DFT results

| crystal | space group | system | theory | remark | result |
|---|---|---|---|---|---|
| rhombohedral SbCr<sub>2</sub>AlO<sub>6</sub> | R3 | - | r²SCAN+rVV10 | doubtful | electron effective mass m* 1.67 m_e |
| triclinic C<sub>16</sub>H<sub>22</sub>Br<sub>6</sub>F<sub>2</sub>N<sub>2</sub>Si | P-1 | - | r²SCAN+D3(BJ) | doubtful | directional harmonic mean hole mass ⟨1/m<sub>h</sub>*⟩⁻¹ 5.384 m_e |
| tetragonal Hf<sub>4</sub>ZnIn<sub>3</sub> | I4/mmm | - | PBEsol | - | mean density of states in a window of roughly ±0.2 eV centred on E<sub>F</sub> 0.685 states/eV per atom |
| C6H14O5 | C2 | at 1.5 GPa | r²SCAN+D3(BJ) | - | electron effective mass m* 3.12 m_e |
| orthorhombic MnFe<sub>3</sub>Pd<sub>3</sub>Ni | Pmm2 | - | r2SCAN | - | spin polarization near the Fermi level -56.44 %; largest atomic spin magnetic moment 3.893 μ_B |
| trigonal Fe<sub>9</sub>Al<sub>2</sub>Ga | P-3m1 | - | HISS | - | calculated band-gap energy 0.00 eV |
| monoclinic Al<sub>4</sub>NP<sub>2</sub>As | Pm | - | PBEsol | - | arithmetic mean of the Voigt and Reuss shear moduli 47.45 GPa; polycrystalline Young's modulus (Hill) 122.1 GPa; ν<sub>VRH</sub> 0.286; calculated Vickers hardness (empirical relation) 7.164 GPa; isotropic aggregate V<sub>P</sub> 7.273 km s⁻¹; shear sound speed (polycrystalline) 3.979 km s⁻¹ |
| tetragonal SrTlAlSe<sub>4</sub> | P4/nbm | - | MACE-MPA-0 (machine-learned potential) | - | cell volume per atom 30.6 Å³/atom |
| rhombohedral perovskite KNbO<sub>3</sub> | - | (11-20)-plane biaxial strain: -1.5% | HSE06 | - | calculated band-gap energy 3.60 eV |
| triclinic C<sub>12</sub>H<sub>4</sub>N<sub>2</sub>Se<sub>2</sub> | P-1 | - | r²SCAN+rVV10 | - | cell volume per atom 12.6 Å³/atom |
| rhombohedral CaV<sub>3</sub>O<sub>6</sub> | R3m | - | PBE+U | - | a 11.44 Å; cell length c 2.885 Å |
| rhombohedral BSiAsN<sub>4</sub> | R3 | fixed BSiPN<sub>4</sub> cell | r2SCAN | - | calculated minimum vertical band gap 5.364 eV |